At the PBEsol level, Sc2InN3 (I4/mmm) shows a volume of 11.6 Å³ per atom.
At the PBEsol level, TiVB2 (P4/mmm) shows a lowest optical phonon at the zone centre (negative if imaginary) of 240.2 cm⁻¹, a resistivity from phonons at 300 K (in the basal plane) of 7.266 μΩ cm, a resistivity from phonons at 300 K (along c) of 7.430 μΩ cm, an electron-phonon coupling constant λ of 0.296 and an electrons' mean free path at 300 K of 12.38 nm.